a-In–Ga–Zn–O with cation ratio In:Ga:Zn = 5:1:3, metal with a share of the trapped electrons at an O vacancy (charge 0) by LAK on r2SCAN geometries (remark: such values missed their lab check, which had only other elements; a learned potential made the glass; some sites may ionize in a larger cell; some sites aren't minima in HSE06) => average absolute ¹¹⁵In quadrupole coupling constant C_Q for the 9 sites where In is bonded to 5 O 175 MHz
a-InGaZnO4 model prepared by cooling at 3 K/ps, nearest metal to an H on metal at interstitial H (charge -1) by LAK on r2SCAN geometries (remark: such values missed their lab check, which had only other elements; a learned potential made the glass; most sites include a lasting rearrangement of the glass; most sites probably have a lower form) => absolute value of C_Q(¹¹⁵In), averaged over 8 In-occupied sites 291 MHz, magnitude of the ¹¹⁵In NQCC C_Q, lowest of 8 In-occupied sites 102 MHz, max. absolute ¹¹⁵In QCC (C_Q, 8 In sites) 459 MHz, 1σ variation over 8 In sites in the unsigned ¹¹⁵In NMR quadrupolar coupling C_Q 126 MHz, average of abs(C_Q) for indium-115 over the 3 sites where it is bound to 4 O and 1 H 270 MHz, average of abs(C_Q) for indium-115 over the 4 sites where it is bound to 5 O and 1 H 263 MHz
a-In–Ga–Zn–O with cation ratio In:Ga:Zn = 2:1:3, nearest metal to an H on metal at an O vacancy holding one H (charge -1; with two electrons trapped on metals) by HSE06 on r2SCAN geometries (remark: such values missed their lab check, which had only other elements; a learned potential made the glass; most sites may ionize in a larger cell; some sites aren't minima in HSE06; some sites include a lasting rearrangement of the glass; most sites are probably less stable than at charge +1) => absolute value of C_Q(¹¹⁵In), averaged over 8 In-occupied sites 255 MHz, magnitude of the ¹¹⁵In NQCC C_Q, lowest of 8 In-occupied sites 155 MHz, max. absolute ¹¹⁵In QCC (C_Q, 8 In sites) 353 MHz, 1σ variation over 8 In sites in the unsigned ¹¹⁵In NMR quadrupolar coupling C_Q 85 MHz, average of abs(C_Q) for indium-115 over the 3 sites where it is bound to 4 O and 1 H 258 MHz, average of abs(C_Q) for indium-115 over the 5 sites where it is bound to 5 O and 1 H 253 MHz
amorphous In-Ga-Zn oxide (In:Ga:Zn = 4:2:3), metal with a share of the trapped electrons at an O vacancy holding one H (charge -1; with two electrons trapped on metals) by DFT (r2SCAN) (remark: such values missed their lab check, which had only other elements; a learned potential made the glass; most sites may ionize in a larger cell; some sites include a lasting rearrangement of the glass; most sites are probably less stable than at charge +1) => average absolute ¹¹⁵In quadrupole coupling constant C_Q for the 10 sites where In is bonded to 4 O 232 MHz, average absolute ¹¹⁵In quadrupole coupling constant C_Q for the 5 sites where In is bonded to 5 O 210 MHz
non-crystalline In2O3, metal with a share of the trapped electrons at an O vacancy (charge 0) by LAK on r2SCAN geometries (remark: such values missed their lab check, which had only other elements; a learned potential made the glass; most sites may ionize in a larger cell; some sites aren't minima in HSE06; some sites include a lasting rearrangement of the glass) => absolute value of C_Q(¹¹⁵In), averaged over 37 In-occupied sites 209 MHz, magnitude of the ¹¹⁵In NQCC C_Q, lowest of 37 In-occupied sites 78 MHz, max. absolute ¹¹⁵In QCC (C_Q, 37 In sites) 456 MHz, 1σ variation over 37 In sites in the unsigned ¹¹⁵In NMR quadrupolar coupling C_Q 81 MHz, average absolute ¹¹⁵In quadrupole coupling constant C_Q for the 5 sites where In is bonded to 3 O 262 MHz, average absolute ¹¹⁵In quadrupole coupling constant C_Q for the 21 sites where In is bonded to 4 O 218 MHz
amorphous In-Ga oxide (In:Ga = 1:1), metal with a share of the trapped electrons at interstitial H (charge -1; with two electrons trapped on metals) by LAK on r2SCAN geometries (remark: such values missed their lab check, which had only other elements; a learned potential made the glass; some sites may ionize in a larger cell; some sites aren't minima in HSE06; most sites include a lasting rearrangement of the glass; most sites are probably less stable than at charge +1) => absolute value of C_Q(¹¹⁵In), averaged over 47 In-occupied sites 302 MHz, magnitude of the ¹¹⁵In NQCC C_Q, lowest of 47 In-occupied sites 138 MHz, max. absolute ¹¹⁵In QCC (C_Q, 47 In sites) 485 MHz, 1σ variation over 47 In sites in the unsigned ¹¹⁵In NMR quadrupolar coupling C_Q 82 MHz, average absolute ¹¹⁵In quadrupole coupling constant C_Q for the 8 sites where In is bonded to 3 O 376 MHz, average absolute ¹¹⁵In quadrupole coupling constant C_Q for the 26 sites where In is bonded to 4 O 286 MHz